SiO$_{2}$/4H-SiC(11$\bar{2}$0), O atom (bonded to 2 Si at 1.63 to 1.64 Å with an angle of 125°; 2.8 Å from the defect's centre; 0.6 Å into the amorphous SiO2 from the interface) at a C dangling bond (backed by three Si) with added F (charge 0; 0.2 Å into the 4H-SiC from the interface) in a stack
functional: r2SCAN ΔSCF on HSE06 geometries
remark: atoms' shifts narrowly missed their lab check; one small model of the interface
ΔE$_{B}$(O 1s) referenced to the average line position inside the a-SiO$_{2}$ layer without the defect: -0.98 eV

low-density a-InGaZnO$_{4}$ (ρ = 4.75 g/cm³), O atom (neighbours Zn at 1.90 Å (which has 4 O), In at 2.07 Å (4 O), In at 2.08 Å (5 O); 2.93 Å from the defect) at interstitial H (charge -1; as H on metal; nearest metals In at 1.8 Å, Ga at 3.0 Å, Ga at 3.0 Å, In at 3.0 Å and Zn at 3.1 Å)
functional: r2SCAN ΔSCF
remark: not checked against measurements; a learned potential made the glass; usually not the lowest form at this charge; without the cell's charged background, about 0.2 eV higher per unit of positive charge
O 1s core-level binding energy shift relative to the O average in the defect-free film: -0.59 eV

amorphous In-Zn oxide (In:Zn = 5:1), O atom (neighbours Zn at 2.06 Å (which has 5 O), In at 2.15 Å (5 O), In at 2.24 Å (6 O), In at 2.40 Å (5 O); 3.84 Å from the defect) at an O vacancy (charge 0; the missing O was bonded to 4 In; nearest metals In at 1.8 Å, In at 2.0 Å, In at 2.8 Å, In at 2.8 Å and In at 3.7 Å)
functional: HSE06 ΔSCF on r2SCAN geometries
remark: not checked against measurements; a learned potential made the glass; the structure isn't a minimum in HSE06; it may ionize in a larger cell; includes a lasting rearrangement of the glass
O 1s core-level binding energy shift relative to the O average in the defect-free film: -0.19 eV

amorphous phase of In-Ga-Zn-O with 1:1:4 cation stoichiometry, O atom (of a hydroxyl; neighbours Zn at 2.04 Å (which has 5 O), Zn at 2.05 Å (4 O), In at 2.14 Å (5 O); H at 0.991 Å; 0.99 Å from the defect) at interstitial H (charge +1; as a hydroxyl; nearest metals In at 2.5 Å, Zn at 2.5 Å, Zn at 2.5 Å, Zn at 2.7 Å and In at 2.8 Å)
functional: LAK ΔSCF on r2SCAN geometries
remark: a learned potential made the glass; includes a lasting rearrangement of the glass; without the cell's charged background, about 0.2 eV higher per unit of positive charge
O 1s core-level binding energy shift relative to the O average in the defect-free film: 1.40 eV

amorphous In-Zn oxide (In:Zn = 1:3), O atom (neighbours Zn at 1.84 Å (which has 3 O), Zn at 2.01 Å (4 O), Zn at 2.08 Å (4 O), Zn at 2.35 Å (5 O); 3.54 Å from the defect) at an O vacancy (charge +2; the missing O was bonded to 1 In and 3 Zn; nearest metals In at 2.1 Å, Zn at 2.3 Å, Zn at 2.7 Å, Zn at 3.1 Å and Zn at 3.2 Å)
functional: r2SCAN ΔSCF
remark: not checked against measurements; a learned potential made the glass; without the cell's charged background, about 0.2 eV higher per unit of positive charge
O 1s core-level binding energy shift relative to the O average in the defect-free film: 0.10 eV

HfSiO$_{4}$ on (001) silicon, O atom (bonded to 1 Si at 1.62 Å and 1 Hf at 1.97 Å with an angle of 136°; 7.4 Å into the amorphous HfSiO4 from the interface) in a stack
functional: r2SCAN ΔSCF on HSE06 geometries
remark: atoms' shifts narrowly missed their lab check; one small model of the interface
O 1s core-level shift with respect to the mean binding energy in the a-HfSiO$_{4}$ interior: 0.12 eV

SiO$_{2}$/Si(001) structure after nitridation, O atom (bonded to 2 Si at 1.64 Å with an angle of 134°; 2.7 Å from the defect's centre; 0.2 Å into the amorphous SiO2 from the interface) at a regular Si-Si bond with added H (charge +1; 1.2 Å into the Si from the interface) in a stack
functional: r2SCAN ΔSCF on HSE06 geometries
remark: atoms' shifts narrowly missed their lab check; one small model of the interface
ΔE$_{B}$(O 1s) referenced to the average line position inside the a-SiO$_{2}$ layer without the defect: -0.04 eV

corundum (Al$_{2}$O$_{3}$), Y dopant on an Al site, charge 0, atom: O with 4 Al at 1.87 to 2.05 Å, 3.1 Å from the defect
functional: PBEsol ΔSCF on r2SCAN geometries
remark: such values missed their lab check
ΔE$_{B}$(O 1s) relative to the perfect crystal: 0.04 eV

clean Pt(111), O atom (in O3Ru; bonded to Ru) of the adsorbed product of the step RuO4 → RuO3* + O*, coverage 0.94 per nm²
functional: PBEsol ΔSCF on r2SCAN+rVV10 geometries
remark: not checked against measurements; the program warned about the relaxation's electronic state; the product may have lower forms
O 1s binding energy plus the adsorbate-free surface's work function minus the 1s binding energy of O bonded to Ru in gaseous RuO$_{4}$: -4.03 eV

α-cristobalite SiO$_{2}$ (101) with silanol number α$_{OH}$ = 4.9 nm⁻² (single silanols), O atom (bonded to O and Si of the surface) of reacted atomic O (turned into HO2 (with OH from the slab, on Si)), coverage 0.61 per nm²
functional: HSE06 ΔSCF on r2SCAN+rVV10 geometries
remark: not checked against measurements; other products may be lower; less sure, as electrons probably drifted into a level that the hole pulls down
E$_{B}$(O 1s) − E$_{B}$(O 1s of O bonded to 2 H in gas-phase H$_{2}$O): -0.59 eV

amorphous phase of In-Ga-Zn-O with 2:1:1 cation stoichiometry, O atom (neighbours Ga at 1.84 Å (which has 4 O), In at 2.13 Å (6 O), In at 2.19 Å (6 O); 2.58 Å from the defect) at interstitial H (charge -1; as H on metal; nearest metals In at 1.8 Å, Ga at 2.6 Å, Zn at 2.7 Å, Zn at 2.7 Å and In at 2.7 Å)
functional: HSE06 ΔSCF on r2SCAN geometries
remark: not checked against measurements; a learned potential made the glass; usually not the lowest form at this charge; includes a lasting rearrangement of the glass; without the cell's charged background, about 0.2 eV higher per unit of positive charge
O 1s core-level binding energy shift relative to the O average in the defect-free film: -0.61 eV

amorphous phase of In-Ga-Zn-O with 4:2:3 cation stoichiometry, O atom (of a hydroxyl; neighbours Zn at 2.02 Å (which has 5 O), Zn at 2.03 Å (4 O), In at 2.45 Å (6 O); H at 0.973 Å; 0.97 Å from the defect) at interstitial H (charge +1; as a hydroxyl; nearest metals Zn at 2.4 Å, In at 2.5 Å, Zn at 2.5 Å, In at 2.6 Å and In at 2.6 Å)
functional: LAK ΔSCF on r2SCAN geometries
remark: a learned potential made the glass; without the cell's charged background, about 0.2 eV higher per unit of positive charge
O 1s core-level binding energy shift relative to the O average in the defect-free film: 1.71 eV

amorphous Al$_{2}$O$_{3}$ layer between (110)-oriented molybdenum electrodes with an additional 6.2 oxygen atoms per square nanometre, O atom (bonded to 4 Al at 1.79 to 2.13 Å; 3.4 Å into the amorphous Al2O3 from the electrode's outer plane) in a stack
functional: r2SCAN ΔSCF
remark: atoms' shifts narrowly missed their lab check; one small model of the interface; the stack has a lower, rebuilt form; the shift's zero is unsure by a few tenths of an eV
O 1s BE shift (reference: mean peak position in amorphous Al$_{2}$O$_{3}$, 3–5.5 Å from the metal): 0.32 eV

bare NiSi(010), in the setting Pnma, whose b is the shortest axis, O atom (in OH; bonded to H, and to Si of the surface; donating an H bond to O) of reacted H2O2 (split into 2 × OH (on Si)), coverage 0.89 per nm²
functional: RPBE ΔSCF on r2SCAN+rVV10 geometries
remark: not checked against measurements; the thin slab distorts; the surface is metastable, as it has a lower form; other products may be lower
vacuum-referenced O 1s binding-energy shift ΔE$_{b}$ (adsorbate-free work function φ added) from O attached to H and O in gaseous H$_{2}$O$_{2}$: -5.16 eV

monoclinic ordered Hf$_{0.5}$Zr$_{0.5}$O$_{2}$ [#7], complex of an interstitial H atom and the O self-interstitial, polar orthorhombic phase, Hf and Zr in alternate (001) planes, charge -1, on the O site with 2 Hf at 2.04 to 2.14 Å and 1 Zr at 2.17 Å, atom: O with 1 H at 0.98 Å, 1 Hf at 2.13 Å, 2 Zr at 2.24 to 2.34 Å and 5 O at 2.35 to 2.75 Å, part of the defect
functional: PBEsol ΔSCF on r2SCAN geometries
remark: such values missed their lab check
ΔE$_{B}$(O 1s) relative to the perfect-crystal O site average: 0.84 eV

amorphous phase of In-Ga-Zn-O with 2:1:3 cation stoichiometry, O atom (neighbours Zn at 1.96 Å (which has 4 O), In at 2.05 Å (4 O), Zn at 2.13 Å (5 O), In at 2.15 Å (6 O); 3.6 Å from the defect) at an O vacancy holding one H (charge -1; as H on metal; the missing O was bonded to 1 In and 2 Zn; nearest metals Zn at 1.9 Å, Zn at 2.2 Å, In at 2.4 Å, In at 2.8 Å and Zn at 3.1 Å)
functional: HSE06 ΔSCF on r2SCAN geometries
remark: not checked against measurements; a learned potential made the glass; it may ionize in a larger cell; metals trap two of the electrons, and in HSE06 such forms are almost never as stable as charge +1; without the cell's charged background, about 0.2 eV higher per unit of positive charge
O 1s core-level binding energy shift relative to the O average in the defect-free film: -0.90 eV

amorphous InGaZnO$_{4}$ with an amorphous Al$_{2}$O$_{3}$ overlayer, O atom (bonded to 3 Al at 1.83 to 1.89 Å; 2.7 Å from the defect's centre; 1.3 Å into the amorphous Al2O3 from the interface) at Sn on Ga's site with added H (charge +2; 0.5 Å into the amorphous InGaZnO4 from the interface) in a stack
functional: r2SCAN ΔSCF on HSE06 geometries
remark: atoms' shifts narrowly missed their lab check; one small model of the interface; includes a wider rearrangement of the stack; atoms move off their sites; the band offset between the layers probably has the wrong sign
ΔE$_{B}$(O 1s) referenced to the average line position inside the a-InGaZnO$_{4}$ layer without the defect: 0.17 eV

amorphous In$_{3}$GaZn$_{2}$O$_{8}$ with an amorphous HfO$_{2}$ overlayer, O atom (bonded to 1 Ga at 1.90 Å, 1 Hf at 2.11 Å and 2 In at 2.22 to 2.29 Å; 2.4 Å from the defect's centre; 1.2 Å into the amorphous In3GaZn2O8 from the interface) at an O vacancy (charge 0; 1.6 Å into the amorphous In3GaZn2O8 from the interface) in a stack
functional: PBEsol ΔSCF on HSE06 geometries
remark: atoms' shifts narrowly missed their lab check; one small model of the interface
ΔE$_{B}$(O 1s) referenced to the average line position inside the a-In$_{3}$GaZn$_{2}$O$_{8}$ layer without the defect: 0.33 eV
initial-state O 1s CLS vs. the mean line of the defect-free a-In$_{3}$GaZn$_{2}$O$_{8}$ interior: 0.48 eV
core-hole relaxation contribution to the O 1s chemical shift vs. the defect-free a-In$_{3}$GaZn$_{2}$O$_{8}$ interior average: -0.15 eV

amorphous phase of In-Ga-Zn-O with 3:1:1 cation stoichiometry, O atom (neighbours Zn at 1.96 Å (which has 4 O), Zn at 1.98 Å (5 O), Zn at 2.11 Å (4 O), In at 2.14 Å (5 O); 2.5 Å from the defect) at interstitial H (charge -1; as H on metal; nearest metals Ga at 1.7 Å, In at 1.8 Å, Zn at 2.7 Å, In at 3.2 Å and In at 3.3 Å)
functional: LAK ΔSCF on r2SCAN geometries
remark: not checked against measurements; a learned potential made the glass; usually not the lowest form at this charge; without the cell's charged background, about 0.2 eV higher per unit of positive charge
O 1s core-level binding energy shift relative to the O average in the defect-free film: -0.69 eV

cubic Y$_{2}$O$_{3}$, Sb dopant on an Y site, charge -2, on the Y site with 6 O at 2.25 to 2.33 Å, atom: O with 3 Y at 2.12 to 2.22 Å, 3.4 Å from the defect
functional: r2SCAN ΔSCF
remark: such values missed their lab check
ΔE$_{B}$(O 1s) relative to the perfect crystal: -1.33 eV
initial-state O 1s binding-energy shift with respect to the pristine crystal: -1.26 eV
core-hole screening component of the oxygen 1s XPS chemical shift vs. the defect-free crystal: -0.07 eV

amorphous phase of In-Ga-Zn-O with 3:1:2 cation stoichiometry, O atom (of those within 4 Å) whose 1s level changes most at an O vacancy holding one H (charge +1)
functional: HSE06 ΔSCF on r2SCAN geometries
remark: not checked against measurements; a learned potential made the glass; without the cell's charged background, about 0.2 eV higher per unit of positive charge; some sites aren't minima in HSE06; some sites include a lasting rearrangement of the glass
O 1s XPS binding-energy shift from the element's mean in the defect-free film (19-site average): -0.03 eV
lowest of 19 site-resolved oxygen 1s binding-energy shifts, with the oxygen mean in the defect-free film taken as zero: -0.87 eV
ΔBE(O 1s) relative to the O mean in the defect-free film (max of 19 sites): 0.75 eV

amorphous In-Ga-Zn oxide (In:Ga:Zn = 5:1:3), O atom (neighbours Zn at 1.96 Å (which has 4 O), Zn at 2.02 Å (5 O), In at 2.13 Å (6 O), In at 2.16 Å (6 O)), defect-free, quenched sample 2
functional: HSE06 ΔSCF on r2SCAN geometries
remark: not checked against measurements; a learned potential made the glass
O 1s core-level binding energy shift relative to the O average in the defect-free film: -0.13 eV

Al2O3 on Al0.25Ga0.75N(0001), O atom (bonded to 3 Al at 1.72 to 1.93 Å; 3.0 Å from the defect's centre; 5.4 Å into the amorphous Al2O3 from the interface at the Ga face (0001) of Al0.25Ga0.75N) at an O vacancy (charge +2; 4.8 Å into the amorphous Al2O3 from the interface at the Ga face (0001) of Al0.25Ga0.75N) in a stack
functional: PBEsol ΔSCF on HSE06 geometries
remark: atoms' shifts narrowly missed their lab check; one small model of the interface; the glass has partly ordered; includes a wider rearrangement of the stack
ΔE$_{B}$(O 1s) referenced to the average line position inside the a-Al$_{2}$O$_{3}$ layer without the defect: 1.59 eV
initial-state O 1s CLS vs. the mean line of the defect-free a-Al$_{2}$O$_{3}$ interior: 1.47 eV
core-hole relaxation contribution to the O 1s chemical shift vs. the defect-free a-Al$_{2}$O$_{3}$ interior average: 0.12 eV

clean Si-Co-Si trilayer-terminated CoSi$_{2}$(111), O atom (in OH; bonded to H, and to Si and Co of the surface; donating an H bond to O) of reacted H2O2 (split into OH (on Si) and OH (on Co and Si)), coverage 0.91 per nm²
functional: RPBE ΔSCF on r2SCAN+rVV10 geometries
remark: not checked against measurements; other products may be lower
vacuum-referenced O 1s binding-energy shift ΔE$_{b}$ (adsorbate-free work function φ added) from O attached to H and O in gaseous H$_{2}$O$_{2}$: -4.09 eV

glassy Ga$_{2}$O$_{3}$, O atom (of a hydroxyl; neighbours Ga at 1.85 Å (which has 4 O), Ga at 2.16 Å (5 O); H at 0.985 Å; 0.99 Å from the defect) at an O vacancy holding two H (charge +2; as one H on metal and a hydroxyl; the missing O was bonded to 3 Ga; nearest metals Ga at 1.8 Å, Ga at 1.8 Å, Ga at 2.6 Å, Ga at 3.1 Å and Ga at 3.5 Å)
functional: r2SCAN ΔSCF
remark: a learned potential made the glass; without the cell's charged background, about 0.2 eV higher per unit of positive charge
O 1s core-level binding energy shift relative to the O average in the defect-free film: 1.29 eV

amorphous In2O3, O atom (neighbours In at 2.12 Å (which has 4 O), In at 2.16 Å (5 O), In at 2.19 Å (5 O), In at 2.55 Å (5 O); 2.62 Å from the defect) at interstitial H (charge -1; as H on metal; nearest metals In at 1.8 Å, In at 2.0 Å, In at 2.8 Å, In at 3.2 Å and In at 3.3 Å)
functional: LAK ΔSCF on r2SCAN geometries
remark: not checked against measurements; a learned potential made the glass; usually not the lowest form at this charge; without the cell's charged background, about 0.2 eV higher per unit of positive charge
O 1s core-level binding energy shift relative to the O average in the defect-free film: -0.21 eV

Mo(110) with half a monolayer of O adsorbed at three-fold hollows in a (2×1) pattern, O atom (in Cl3MoO; bonded to Mo) of reacted MoOCl4 (split into Cl3MoO (on Mo and O) and Cl (on Mo)), coverage 0.89 per nm²
functional: PBEsol ΔSCF on r2SCAN+rVV10 geometries
remark: not checked against measurements; other products may be lower
O 1s binding energy plus the adsorbate-free surface's work function minus the 1s binding energy of O bonded to Mo in gaseous MoOCl$_{4}$: -3.31 eV

amorphous oxide of In and Ga in the atomic ratio 2:1, O atom (neighbours Ga at 1.90 Å (which has 5 O), In at 2.03 Å (4 O), In at 2.04 Å (5 O)), defect-free, quenched sample 1
functional: LAK ΔSCF on r2SCAN geometries
remark: not checked against measurements; a learned potential made the glass
O 1s core-level binding energy shift relative to the O average in the defect-free film: -0.06 eV

fluorinated monoclinic HfO2(-111), with 18.3 F per nm², O atom (bonded to Mo, and to Hf of the surface) of intact adsorbed MoO2Cl2, coverage 0.76 per nm²
functional: r2SCAN ΔSCF on r2SCAN+rVV10 geometries
remark: not checked against measurements; the surface is metastable, as it has a lower form; a bond of the surface opens
O 1s CLS vs. Mo-bonded O in gas-phase MoO$_{2}$Cl$_{2}$: -0.20 eV
O 1s initial-state shift vs. Mo-bound O in MoO$_{2}$Cl$_{2}$(g): 1.00 eV
final-state component ΔE$_{final}$ of the O 1s shift from O bonded to Mo in MoO$_{2}$Cl$_{2}$ gas: -1.20 eV

clean, distorted cubic TaN(100) surface, O atom (bonded to C, and to Ta of the surface; accepting an H bond from O) of intact adsorbed acetylacetone (enol), coverage 0.65 per nm²
functional: r2SCAN ΔSCF on r2SCAN+rVV10 geometries
remark: not checked against measurements; the thin slab distorts; the surface is metastable, as it has a lower form; the slab is probably too thin, so it may be 0.4 eV off; at best metastable, as a reacted form is lower
core-level O 1s binding-energy shift (relative to O bonded to C in gaseous Hacac, after adding the adsorbate-free surface's work function): -2.13 eV
initial-state part of the O 1s shift (relative to O bonded to C in gaseous Hacac, after adding the adsorbate-free surface's work function): 0.27 eV
final-state (screening) part of the O 1s shift (relative to O bonded to C in gaseous Hacac, after adding the adsorbate-free surface's work function): -2.40 eV

Ru(0001)-(2×2) with 0.25 ML of O in hcp sites, O atom (bonded to C, and to Ru of the surface) of intact adsorbed HCOOH, coverage 0.99 per nm²
functional: r2SCAN ΔSCF on r2SCAN+rVV10 geometries
remark: not checked against measurements
O 1s binding energy plus the adsorbate-free surface's work function minus the 1s binding energy of O bonded to C in gaseous HCOOH: -1.44 eV
initial-state O 1s chemical shift referenced to C-bonded O in the free HCOOH molecule, after adding the surface's pre-adsorption work function: 1.79 eV
core-hole screening part of the O 1s CLS relative to O bonded to C in an isolated HCOOH molecule, with the pre-adsorption surface work function added to the binding energy: -3.23 eV

diamond-cubic Ge, complex of a substitutional P atom and an interstitial O atom, at the measured lattice, charge +1, atom: O with 1 P at 1.57 Å and 1 Ge at 1.84 Å, part of the defect
functional: PBEsol ΔSCF on r2SCAN geometries
remark: such values missed their lab check; one k-point can split like atoms by about 0.3 eV
ΔE$_{B}$(O 1s) relative to O_i (q = 0): 1.52 eV